Calculated properties

slab model of the orthorhombic Pca21 HfO2 (001) surface (free-standing, 6 cation layers), polarized along c, with F⁻ and H⁺ adsorbed on the positive and negative surfaces respectively, each at a coverage of 1 per 26 Å² | LDA on r²SCAN+rVV10 geometries (remark: not checked against measurements) | specific surface energy (mean of both faces, relative to the crystal and free HF at 0 K) 1.33 J/m^2 | E − E_ref (ref.: bulk monoclinic P21/c with isolated HF at 0 K) 410.6 meV per cation | bulk energy difference ΔE, parent phase minus monoclinic (P21/c) phase 48.6 meV per cation
M-phase (P21/c) Hf0.5Zr0.5O2 (001) film with 6 layers of metal ions and vacuum on both sides, 27 Å² in-plane cell with alternate Hf and Zr layers, 2 O removed and 2 NH substituted at each of the two surfaces | r²SCAN+rVV10 (remark: not checked against measurements) | specific surface energy (mean of both faces, relative to the crystal and free NH3 and H2O at 0 K) 3.17 J/m^2 | energy measured from bulk monoclinic (P21/c) and reservoirs of free NH3 and H2O at 0 K 876.5 meV per cation | bulk energy difference ΔE, parent phase minus monoclinic (P21/c) phase 0.4 meV per cation | surface functionalization energy per O replaced by NH (from the bare film, reactant NH3, byproduct H2O, negative if downhill) 1.031 eV
free-standing wurtzite (P6_3mc) AlN(0001) slab with 6 cation layers, 2×2 slab, Cl⁻ on the positive side and H⁺ on the negative side, each at a coverage of 3 per 33 Å² | r²SCAN on r²SCAN+rVV10 geometries (remark: not checked against measurements) | specific surface energy (mean of both faces, relative to the crystal and free HCl at 0 K) 0.07 J/m^2 | energy above the bulk hexagonal wurtzite phase (P63mc) plus free HCl at 0 K 12.5 meV per cation | reaction energy relative to the bare film per pair of charges added to the surfaces, with uptake of HCl (negative if favorable) -5.212 eV
Al3V(101) surface (I4/mmm), outer planes as cut: Al/Al/V/Al at depths of 0.0/0.9/1.7/2.6 Å, axes: 3.8 × 3.8 × 8.3 Å | optB88-vdW//rev-vdW-DF2 (remark: not checked against measurements) | specific surface energy (at mid-range chemical potentials) 1.78 J/m^2
free-standing ZrO2 slab (parent phase: tetragonal P42/nmc, orientation: (100), cation layers: 8), (a, b, c) = (3.6, 3.6, 5.2) Å for indexing, 2:1 F-for-O exchange on both faces, 1 O replaced per face per 37 Å² cell | r²SCAN on r²SCAN+rVV10 geometries (remark: not checked against measurements; it may have no barrier to the lower form; only metastable) | specific surface energy (mean of both faces, relative to the crystal and free HF and H2O at 0 K) 0.31 J/m^2 | energy measured from bulk monoclinic (P21/c) and reservoirs of free HF and H2O at 0 K 169.9 meV per cation | magnitude of the vacuum potential step across the slab 0.00 eV
suspended 4-cation-layer-thick TiO2 membrane cut parallel to the (101) plane of anatase (I41/amd), (2×1) surface cell of 39 Å², 4 H2O adsorbed per side | r²SCAN+rVV10 (remark: this method missed its lab check) | specific surface energy (mean of both faces, relative to the crystal and free H2O at 0 K) -0.73 J/m^2 | total-energy change on adsorption per H2O added to the pristine slab (negative if stabilizing) -0.950 eV
free-standing α-Ga2O3 in the corundum structure (R-3c, (11-20) slab, thickness = 6 cation layers), indexed with a = 5.0 Å, b = 5.0 Å, c = 13.4 Å, coverage of 2 H2O per 39 Å² on each surface | PBEsol on r²SCAN+rVV10 geometries (remark: the same calculation in r2SCAN+rVV10 missed its lab check) | specific surface energy (mean of both faces, relative to the crystal and free H2O at 0 K) 0.21 J/m^2 | total-energy change on adsorption per H2O added to the pristine slab (negative if stabilizing) -1.507 eV
AlIr(100) surface (Pm-3m), outer planes as cut: Al/Ir/Al/Ir at depths of 0.0/1.5/3.0/4.5 Å | RPBE//rev-vdW-DF2 (remark: not checked against measurements) | specific surface energy (at mid-range chemical potentials) 2.39 J/m^2